- Ta2NbSiC4 (P3m1): r2SCAN wavenumber of the lowest-lying optical phonon at the Brillouin zone centre (negative if imaginary) 75.07 1/cm
- CsIn2 (Imma): r2SCAN volumetric mass density 5.475 g/cm³, average nearest-neighbor distance 3.301 angstrom, a-axis length 5.378 angstrom, length of lattice vector b 9.480 angstrom, length of lattice vector c 8.627 angstrom, avg. NN distance at the In site (4 neighbors) 3.127 angstrom
- TaRh$_2$ (Cmmm): optB88-vdW average DOS within approximately ±0.2 eV of the Fermi level 0.517 states/eV per atom
- Sn2PtS3Se3 (P3m1), at 2 GPa: rVV10 calculated VBM–CBM gap 0.00 eV
- ScSi$_2$ (scandium disilicide) (P2$_1$/m), lattice parameters set to TiSi$_2$ values: r2SCAN (remark: without LO-TO splitting) highest Γ-point phonon frequency 506 1/cm
- Y2VSbO8 (I-4m2): PBEsol static dielectric constant κ 12.8
- Ta$_4$InC$_2$P (P$\bar{6}$m2): HSEsol calculated VBM–CBM gap 0.00 eV
- Ca$_2$ScBiO$_6$ (R$\bar{3}$): PBEsol arithmetic mean of the Voigt and Reuss shear moduli 67.58 GPa, Young's modulus (Voigt–Reuss–Hill average) 171.8 GPa, elastic stiffness coefficient c$_{11}$ 254.3 GPa, elastic stiffness coefficient c$_{12}$ 110.3 GPa, elastic stiffness coefficient c$_{13}$ 76.74 GPa
- SrCaRuH$_6$ (F$\bar{4}$3m): PBEsol (remark: doubtful) hole effective mass (harmonic mean over directions) 8.789 m0
- Sc2FeAuC (P4/mmm), at 4 GPa: PBEsol+DMFT calculated VBM–CBM gap 0.00 eV
- ScNiRh$_2$B$_2$ (Cccm): r2SCAN (remark: doubtful: the cell and its end members may not have kept one structure) E$_{mix}$ (ref. ScRh$_3$B$_2$ and ScNi$_3$B$_2$, both P6/mmm) 7.597 meV per atom
- GaAl$_3$AsSb$_3$ (Amm2): r2SCAN enthalpy of formation -0.30 eV per atom
- AgCuAl2 (I-4m2), on the lattice of AgCuZn2: r2SCAN resistivity–mean free path product in the basal plane 8.132 10⁻¹⁶ Ω m², ρ$_{0λ}$ along c 10.38 10⁻¹⁶ Ω m²
- AgCuZn$_2$ (I4/mmm): HSE06 average DOS within approximately ±0.2 eV of the Fermi level 0.215 states/eV per atom, average v$_F$ 15.87 10⁵ m/s
- BaMg$_2$O$_3$ (Immm): PET-OMAD-S (machine-learned potential) average volume per atom 13.2 Å³/atom
- Al$_2$Sn$_2$Se$_3$S (Fmm2), ε_[010] = -4.5%, uniaxial: HSE06 average DOS within approximately ±0.2 eV of the Fermi level 0.208 states/eV per atom, strain energy E$_s$ 4.946 meV per atom, axial stress under uniaxial loading (tensile positive) -1.622 GPa
- Sc$_2$CuAgSe$_4$ (Cm): PET-OMat-S+D3(BJ) (machine-learned potential) arithmetic mean of the Voigt and Reuss shear moduli 21.81 GPa, Young's modulus (Voigt–Reuss–Hill average) 58.09 GPa, maximum phonon frequency at Γ (simulation cell) 278.7 1/cm, E$_{mix}$ (ref. ScCuSe$_2$ and ScAgSe$_2$, both C2/m) 25.85 meV per atom, Poisson's ratio (Hill) 0.332, polycrystalline P-wave velocity 3.921 km/s
- Ta$_2$CoNi$_3$ (R$\bar{3}$m): HSE06 aggregate shear-wave velocity V$_S$ 2.842 km/s, Debye temperature (elastic) 407.8 K
- Al$_5$Bi$_2$AsSb$_2$ (R3m): PET-OMAD-S (machine-learned potential) wavenumber of the lowest-lying optical phonon at the Brillouin zone centre (negative if imaginary) 29.38 1/cm
- Co$_6$Zn$_3$Si$_2$Ge (Cmmm), (001)-plane biaxial strain: -2%: r2SCAN a-axis length 3.834 angstrom, length of lattice vector b 11.52 angstrom, length of lattice vector c 5.963 angstrom, volumetric mass density 8.555 g/cm³, average nearest-neighbor distance 2.368 angstrom, minimum first-shell distance around Co 2.308 angstrom
- Zn$_2$HfO$_4$ (Imma): HSE06 calculated VBM–CBM gap 3.88 eV
- MoRu$_2$Si (P4/mmm): LDA (VWN) average DOS within approximately ±0.2 eV of the Fermi level 0.614 states/eV per atom, average v$_F$ 5.084 10⁵ m/s
- CsRbPdH$_4$ (Pmmm): N12 (remark: without LO-TO splitting) highest Γ-point phonon frequency 1818 1/cm
- Hf$_2$SiP$_3$ (P$\bar{4}$m2): RPA@r2SCAN (remark: doubtful: it includes the strain energy of another functional's geometry) enthalpy of formation -0.87 eV per atom